Simulation summary

LaAgOS (space group P3m1) by GW (G0W0 from PBE) -> calculated smallest direct gap 0.909 eV